Simulation summary

HSE06 on r2SCAN geometries run on InGaZnO4 quenched into the amorphous state at 3 K ps⁻¹, O atom (bonded to 3 In and 1 Ga; 3.84 Å from the defect) at an O vacancy (charge 0; the missing O was bonded to 3 In; nearest metals In at 1.7 Å, In at 2.1 Å, In at 2.4 Å, Ga at 2.9 Å and Ga at 3.5 Å) (remark: such values missed their lab check; a learned potential made the glass) finished: ¹⁷O C_Q = 1.77 MHz